Calculated properties

compound  symmetry  system  theory  energy relative to the unstrained cell [meV/atom]  mean in-plane stress, positive in tension [GPa]
trigonal Hf1 S6 Sn1 Zr1  P3m1  +2% biaxial (0001) strain at constant perpendicular cell length  PET-OMAD-S+D3(BJ) (machine-learned potential)  8.510  3.200